Rb4IrO4 (C2/m) by PBEsol+SOC -> net spin moment 0.3 μB/atom
ordered In0.8Ga0.2Sb0.4As0.6 (Cm) by HSE06 -> theoretical bandgap energy 0.2 eV
TaSn3Se8 (P-3m1) by r2SCAN+D3(BJ) -> ρ 6.409 g/cm^3, avg. NN distance rNN 2.679 Å, unit-cell edge length a 3.745 Å, lattice parameter c 24.94 Å, average Se-site bond length (3 nearest neighbors) 2.679 Å
Ti4CoS8 (C2/m) by HSE06 -> theoretical bandgap energy 0.0 eV